Calculated properties

crystal & case & functional & remark & result \\
\hline
clean Ir(111) surface & band of the rock of NH2 bonded to two Ir (2 modes per cell) at the reacting site after the step N2H4 → NH2* + NH2* (N2H4 dissociates at its N-N bond), 1.0 nm² cell & r²SCAN+rVV10 & such values missed their lab check in r2SCAN+rVV10; the product may have lower forms & harmonic wavenumber (intensity-weighted mean) 739 cm-1; harmonic wavenumber with D in place of H 554 cm-1 \\
C diffusion along the Σ13 (510)[001] symmetric tilt grain boundary in bcc Mo & - & PBEsol & the same calculation in r2SCAN missed its lab check & activation energy including any defect formation (along [001]) 1.64 eV; activation energy including any defect formation (along [1-50]) 3.08 eV; activation energy in the easiest direction minus the bulk's 0.31 eV; activation energy in the easiest direction minus the bulk's, plus the segregation energy -2.36 eV \\
decomposition of SiH3Cl* to SiH2Cl* + H* over Ni/Si-terminated NiSi(111) in the presence of coadsorbed PF3 (2.6 nm⁻²) & 1.16 nm² cell & rev-vdW-DF2 & this method missed its lab check on clean surfaces' barriers & reverse activation barrier from the separately adsorbed products 1.89 eV; energy of the transition state relative to the gas-phase reactant 0.14 eV \\
amorphous InGaZnO_x (In/Ga/Zn molar ratio 1/3/2) & Ga atom (neighbours O at 1.81, 1.83, 1.91 and 1.95 Å; nearest metal Zn at 2.96 Å; 3.86 Å from the defect) at interstitial H (charge +1; as a hydroxyl; nearest metals Ga at 2.3 Å, Ga at 2.4 Å, Zn at 2.5 Å, Zn at 2.9 Å and Ga at 3.1 Å) & HSE06 ΔSCF on r²SCAN geometries & not checked against measurements; a learned potential made the glass; includes a lasting rearrangement of the glass; without the cell's charged background, about 0.2 eV higher per unit of positive charge & core-level Ga 2p binding-energy shift (relative to its element's mean in the defect-free film) 0.40 eV \\